Simulation summary

compound & symmetry & theory & volume [Å³ per atom] \\
\hline
IrBiSe & P213 & DFT-PBEsol & 20.8 \\